Calculated properties

Task: estimate the HSE06 result for cubic AgCaH6Rh in F-43m, #216 (uniaxially strained by -0.75% along [001]).
Answer: computed band gap 3.34 eV

Q: What does r2SCAN+rVV10 give for monoclinic BiIn2SbTe6 in Cm, #8 (remark: doubtful: it includes the strain energy of another functional's geometry)?
A: The ΔHf is -0.28 eV atom⁻¹.

Measurements on unstrained HfO2 (monoclinic, P21/c) find a highest zone-centre phonon of 774 cm⁻¹ (highest Raman-active mode, Raman spectroscopy).
Task: estimate the r²SCAN result for polar orthorhombic hafnium dioxide in Pca2_1, #29 (biaxial ε∥ = -3%, (001) plane) (remark: without LO-TO splitting).
Answer: highest Γ-point phonon frequency 787 cm-1

Task: estimate the SevenNet-l3i5 (machine-learned potential) result for CaHOF in R3m (+0.8% biaxial strain in the (0001) plane).
Answer: mean atomic volume 14.1 A^3/atom

Q: What does LDA give for trigonal CdHg2Se3 in P3m1, #156?
A: The mean atomic volume is 27.2 A^3/atom.

Q: What does GGA-PBEsol give for orthorhombic CdPb3SeTe3 in Amm2, #38?
A: The mean atomic volume is 31.5 A^3/atom.

Task: estimate the MACE-MPA-0 (machine-learned potential) result for tetragonal In2LiNaO4 in I-4, #82.
Answer: θD from elastic constants 304.0 K

Task: estimate the HSE06 result for monoclinic CdCsKO2 in C2/m, #12.
Answer: computed band gap 2.12 eV

Q: What does GGA-PBEsol give for hexagonal C2SiTi2W in P-6m2, #187?
A: The c33 is 370.6 GPa, the c44 is 181.9 GPa, the Hill-averaged Poisson ratio is 0.244, the vL (polycrystal) is 7.297 km s⁻¹, the transverse elastic wave velocity in the polycrystal is 4.249 km s⁻¹ and the θD from elastic constants is 618.4 K.

Task: estimate the r²SCAN result for orthorhombic CuV5 in Cmmm, #65.
Answer: electronic density of states near the Fermi level (within about 0.2 eV) 1.120 states/eV per atom

Task: estimate the PBE0 result for orthorhombic CdPb3Te4 in Pmm2, #25.
Answer: computed direct gap Eg,dir 1.718 eV

Task: estimate the HSE06 result for tetragonal HfSi2Ta in P4/mmm, #123 (using the HfTaAl2 cell parameters).
Answer: electronic density of states near the Fermi level (within about 0.2 eV) 0.457 states/eV per atom

Task: estimate the LDA result for monoclinic Br2O2Pb2Zn in C2/m, #12.
Answer: electron effective mass m* 0.37 mₑ

Q: What does EAM (force field) give for orthorhombic NiPt3Ta6 in Amm2, #38?
A: The bulk modulus K is 176 GPa.

Q: What does PET-OMAD-S (machine-learned potential) give for tetragonal InLaSc in P4/nmm, #129?
A: The c11 is 66.92 GPa, the c12 is 40.31 GPa, the c13 is 39.27 GPa, the c33 is 72.64 GPa and the c44 is -10.58 GPa.

Q: What does LDA give for monoclinic SSe5Sn2Te in Cm, #8?
A: The ΔHf is -0.22 eV atom⁻¹.

Q: What does TASK give for tetragonal GeHf2 in I4/mcm, #140 (+1.5% shear deformation between [001] and [110])?
A: The electronic density of states near the Fermi level (within about 0.2 eV) is 0.276 states/eV per atom.

Q: What does r²SCAN give for wolframite-type magnesium molybdate (biaxial ε∥ = -1.2%, (001) plane)?
A: The a is 4.634 angstrom, the b lattice parameter is 5.632 angstrom, the unit-cell parameter c is 4.926 angstrom, the ρ is 4.760 g cm⁻³, the average distance from each atom to its closest neighbor is 1.852 angstrom and the minimum distance from O to its nearest neighbors is 1.774 angstrom.

Task: estimate the r²SCAN result for trigonal GeO6SeSr in P312, #149.
Answer: mean atomic volume 12.6 A^3/atom

Q: What does HSE06 give for tetragonal AlInN5Sc3 in I4mm, #107?
A: The computed band gap is 1.43 eV.

Task: estimate the GGA-PBEsol result for tetragonal O4SnZr in I-4m2, #119 (biaxial ε∥ = +2.4%, (001) plane).
Answer: mean atomic volume 14.4 A^3/atom

Task: estimate the evGW0@r2SCAN result for CuGa2AsS2 in I-4m2.
Answer: computed band gap 0.79 eV

Q: What does r2SCAN-L give for orthorhombic Ga3GeSe2 in Immm, #71?
A: The mean atomic volume is 20.2 A^3/atom.

Task: estimate the optB88-vdW result for BaSrMg2Ge2 in P4mm.
Answer: electronic density of states near the Fermi level (within about 0.4 eV) 0.162 states/eV per atom